First-principles data

rev-vdW-DF2 gives cyclo[CCHCHCHCH] adsorbed on Pt(111) a minimum bond length from adsorbed-species carbon to surface platinum of 1.99 Å, a r_max(C–C), adsorbate-internal bonds of 1.52 Å and a d_max(C-H) within the adsorbate of 1.10 Å.